Computed values

r²SCAN gives an In atom (bonded to 5 O at 2.07 to 2.26 Å) in glassy In2O3 (pristine, quenched model 1) (remark: such values missed their lab check, which had only other elements; a learned potential made the glass) a ¹¹⁵In C_Q of 174 MHz and a quadrupolar asymmetry parameter η_Q of 0.79. LAK on r2SCAN geometries gives an In atom (bonded to 5 O at 2.10 to 2.28 Å) in In-Ga-Zn oxide (amorphous, 3:1:2 metal atomic ratio) (pristine, quenched model 5) (remark: such values missed their lab check, which had only other elements; a learned potential made the glass) a ¹¹⁵In C_Q of -128 MHz. HSE06 on r2SCAN geometries predicts that an In atom (bonded to 6 O; 3.86 Å from the defect) at interstitial H (charge +1; as a hydroxyl; nearest metals Zn at 2.3 Å, In at 2.6 Å, In at 2.6 Å, Zn at 2.6 Å and In at 2.9 Å) in amorphous In-Zn mixed oxide with a molar In-to-Zn ratio of 2:1 (remark: such values missed their lab check, which had only other elements; a learned potential made the glass) has a ¹¹⁵In C_Q of -198 MHz. LAK on r2SCAN geometries predicts that an In atom (bonded to 5 O; 3.79 Å from the defect) at interstitial H (charge -1; as H on metal; nearest metals Ga at 1.6 Å, In at 2.6 Å, Zn at 2.7 Å, In at 3.4 Å and Ga at 3.6 Å) in low-density non-crystalline InGaZnO4 (mass density 4.75 g/cm³) (remark: such values missed their lab check, which had only other elements; a learned potential made the glass; usually not the lowest form at this charge) has a ¹¹⁵In C_Q of 315 MHz. HSE06 on r2SCAN geometries gives an In atom (bonded to 5 O; to 6 O without the defect; 2.56 Å from the defect) at interstitial H (charge +1; as a hydroxyl; nearest metals Ga at 2.4 Å, In at 2.6 Å, In at 2.6 Å, In at 2.9 Å and Ga at 3.2 Å) in amorphous In-Ga-Zn oxide (In:Ga:Zn = 4:1:1) (remark: such values missed their lab check, which had only other elements; a learned potential made the glass) a ¹¹⁵In C_Q of -140 MHz. r²SCAN gives an In atom (bonded to 6 O; to 5 O without the defect; 3.72 Å from the defect) at an O vacancy (charge +2; the missing O was bonded to 2 In and 1 Ga; nearest metals Ga at 2.5 Å, In at 2.5 Å, In at 2.6 Å, Ga at 2.7 Å and In at 3.4 Å) in amorphous In-Ga mixed oxide with a molar In-to-Ga ratio of 1:1 (remark: such values missed their lab check, which had only other elements; a learned potential made the glass) a ¹¹⁵In C_Q of -217 MHz and a quadrupolar asymmetry parameter η_Q of 0.82. r²SCAN predicts that an In atom (bonded to 5 O; to 6 O without the defect; 2.31 Å from the defect) at an O vacancy holding one H (charge +1; as H on metal; the missing O was bonded to 4 In; nearest metals In at 2.1 Å, In at 2.2 Å, In at 2.3 Å, In at 3.0 Å and Ga at 3.3 Å) in amorphous In-Ga oxide (In:Ga = 3:1) (remark: such values missed their lab check, which had only other elements; a learned potential made the glass; the sign means little, as η is near 1) has a ¹¹⁵In C_Q of 131 MHz and a quadrupolar asymmetry parameter η_Q of 0.92. r²SCAN gives an In atom (bonded to 6 O; 3.03 Å from the defect) at interstitial H (charge +1; as a hydroxyl; nearest metals Zn at 2.3 Å, Zn at 2.4 Å, Zn at 2.4 Å, In at 2.5 Å and Ga at 3.0 Å) in In-Ga-Zn oxide (amorphous, 4:2:3 metal atomic ratio) (remark: such values missed their lab check, which had only other elements; a learned potential made the glass) a ¹¹⁵In C_Q of 81 MHz and a quadrupolar asymmetry parameter η_Q of 0.30.